Computed values

[rev-vdW-DF2] amorphous InGaZnO4 with 6.9 OH/nm², band of the symmetric Al-C stretch of CH3 bonded to Al (mixed with the rock of CH3 bonded to Al; one mode per cell) at the reacting site before the step O-H* + O-AlMe2* → (O)2AlMe* + CH4 (earlier: AlMe3 monomer binds at O-H and loses Me as CH4), slab model with a cell area of 1.2 nm² (remark: such values missed their lab check in r2SCAN+rVV10; one small patch, and a learned potential made the glass): harmonic frequency ω = 575 cm-1
[GGA-PBEsol] hydroxylated m-HfO2(-111) with 2.3 terminal and 2.3 bridging OH groups per nm², band of the bend of OH bonded to Hf (one mode per cell) at the reacting site before the step O-H* + AlEt3 → O-AlEt2* + C2H6, slab model with a cell area of 1.3 nm² (remark: such values missed their lab check in r2SCAN+rVV10): harmonic frequency ω = 686 cm-1
[GGA-PBEsol] α-quartz SiO2(10-10) covered with vicinal silanols at a density of 7.6 nm⁻², band of the rock of CH3 bonded to Si (the highest in wavenumber of 3 such; 3 modes per cell) at the reacting site after the step O-H* + SiMe3(NMe2) → O-SiMe3* + HNMe2, slab model with a cell area of 1.3 nm² (remark: such values missed their lab check in r2SCAN+rVV10; the product may have lower forms): mean harmonic wavenumber weighted by IR intensity = 837 cm-1
[PBEsol at r²SCAN's lattice] zinc blende CdTe, vacancy–hydrogen complex (V_Te–H_i), charge -1, C2v symmetry, local vibrational mode: the 2nd highest of 3, a bend or wag of H across its bonds to Cd and Cd (remark: the cell may be too small): harmonic frequency calculated in the 64-atom host supercell with one k-point = 541 cm-1
[r²SCAN+rVV10] bare aluminum (111) substrate, band of the antisymmetric Si-C stretch of CH3 bonded to Si (one mode per cell) at the reacting site after the step SiMe3* → SiMe2* + Me* (earlier: SiMe3(NMe2) dissociates at its bond to NMe2), slab model with a cell area of 1.1 nm² (remark: such values missed their lab check in r2SCAN+rVV10; the product may have lower forms): harmonic frequency ω = 638 cm-1, vibrational wavenumber in the harmonic approximation with hydrogen exchanged for deuterium = 605 cm-1
[GGA-PBEsol] (10-10) face of AlN whose topmost Al atoms each carry one OH and whose topmost N atoms each carry one H, band of the bend of NH bonded to three Al (the lower in wavenumber of 2 such; one mode per cell) at the reacting site before the step O-H* + HfCl4 → O-HfCl3* + HCl, slab model with a cell area of 0.9 nm²: harmonic frequency ω = 914 cm-1
[rev-vdW-DF2] Ru(0001) with hcp-site O at one-quarter-monolayer coverage in a (2×2) arrangement, band of the Ru-O stretch of O bonded to four Ru (one mode per cell) at the reacting site after the step RuCp2 → Ru(C5H5)* + C5H5*, slab model with a cell area of 1.0 nm² (remark: such values missed their lab check in r2SCAN+rVV10; another conformer than in r2SCAN+rVV10; the product may have lower forms): harmonic frequency ω = 453 cm-1
[PBEsol at r²SCAN's lattice] α-Al2O3, carbon–magnesium complex (C_O–Mg_Al), charge 0, C1 symmetry, local vibrational mode: the only one (remark: its lab check passed, but had no case like this): harmonic frequency ω = 921 cm-1
[rev-vdW-DF2] 2×1-reconstructed (100) face of silicon with one hydrogen atom chemisorbed on every dimer atom, band of the Mo-O stretch of O bonded to Mo (one mode per cell) at the reacting site after the step Si-H* + MoOCl4 → Si-MoOCl3* + HCl, slab model with a cell area of 1.2 nm² (remark: the product may have lower forms): harmonic frequency ω = 981 cm-1
[HSE06 hybrid DFT] 2H-WSe2, phosphorus–vacancy complex (P_Se–V_Se), 2H polytype, at the measured lattice, charge -1, C1 symmetry, local vibrational mode: the highest of 3: harmonic frequency ω = 382 cm-1
[r²SCAN+rVV10] bare molybdenum (110) substrate, band of the bend of SiH bonded to four Mo (2 modes per cell) at the reacting site after the step SiH2* → SiH* + H* (earlier: SiH4 dissociates at its bond to H, then the fragment gives H to the face), slab model with a cell area of 1.1 nm² (remark: such values missed their lab check in r2SCAN+rVV10; the product may have lower forms): mean harmonic wavenumber weighted by IR intensity = 469 cm-1, vibrational wavenumber in the harmonic approximation with hydrogen exchanged for deuterium = 339 cm-1
[r²SCAN+rVV10] β-Si3N4(0001) with 6.0 NH2 and 6.0 NH per nm², band of the O-C stretch of CH3 bonded to O (2 modes per cell) at the reacting site after the step N-H* + SiPh(OMe)3 → N-SiPh(OMe)2* + MeOH, 1.5 nm² cell (remark: such values missed their lab check in r2SCAN+rVV10; the product may have lower forms): mean harmonic wavenumber weighted by IR intensity = 1089 cm-1, vibrational wavenumber in the harmonic approximation with hydrogen exchanged for deuterium = 1109 cm-1
[PBEsol at r²SCAN's lattice] 4H-SiC [P63mc], F on C's site next to interstitial O, 4H polytype, charge 0, Cs symmetry, local vibrational mode: the only one, an asymmetric Si-O-Si stretch (remark: may lie within the host's longitudinal optical band): harmonic frequency calculated in the 96-atom host supercell with one k-point = 980 cm-1
[r²SCAN+rVV10] Ge(100)-(2×1), with one SH and one H on each dimer, and every SH on the same side of the row, band of the bend of SH bonded to Ge (mixed with the rock of CH3 bonded to Si; one mode per cell) at the reacting site after the step S-H* + SiMe3(NMe2) → S-SiMe3* + HNMe2, 1.3 nm² cell (remark: the product may have lower forms): harmonic frequency ω = 761 cm-1
[r2SCAN meta-GGA] c-In2O3, nitrogen–silicon complex (N_O–Si_In), charge +4, C1 symmetry, local vibrational mode: the 5th highest of 6 found about its light atoms (remark: its lab check passed, but had no case like this; the defect has a further local mode, which wasn't calculated): harmonic frequency ω = 738 cm-1, wavenumber ν̃ in the harmonic approximation (Si-30 replacing Si-28 on the defect's Si site) = 737 cm-1, ν̃_harm (¹⁴N → ¹⁵N at the defect's N) = 726 cm-1, harmonic frequency ω with an O atom 1.44 Å away from the defect's N labeled as ¹⁸O instead of ¹⁶O = 724 cm-1
[HSE06 at r²SCAN's lattice] C-type Y2O3, hafnium–silicon complex (Hf_Y–Si_Y), charge -2, C1 symmetry, local vibrational mode: the only one found about its light atoms, mainly a stretch of O-Si (remark: its lab check passed, but had no case like this): harmonic frequency ω = 676 cm-1
[r2SCAN meta-GGA] wurtzite GaN [P63mc], B on Ga's site next to Sn on Ga's site, charge +1, C1 symmetry, local vibrational mode: the 4th highest of 7, mainly a stretch of N-B, in a phonon gap (remark: its lab check passed, but had no case like this): harmonic frequency ω = 510 cm-1, harmonic local-mode frequency with boron-10 substituted for the defect's boron-11 atom = 515 cm-1, harmonic vibrational frequency with one ¹⁴N atom 1.70 Å from the defect's B replaced by ¹⁵N = 503 cm-1
[r2SCAN meta-GGA] HfSiO4 [I41/amd], silicon–vacancy complex (Si_Hf–V_Hf), charge -4, C2 symmetry, further mode above the host's phonon bands: the only one, largest on an O with 1 Si and 1 Hf as neighbours: harmonic frequency ω = 1142 cm-1